Computed values

crystal & case & theory & remark & largest Ti-Cl bond length inside the adsorbate [angstrom] \\
\hline
adsorbed TiCl$_4$ on the Si-terminated (111) surface of C54-phase TiSi$_2$ at a CH$_3$ precoverage of 8.8 nm⁻² & in-plane cell area 1.36 nm² & rev-vdW-DF2 & the surface itself rearranges; an adsorbed state may be short-lived; may include a further rebuilding of the surface & 2.22 \\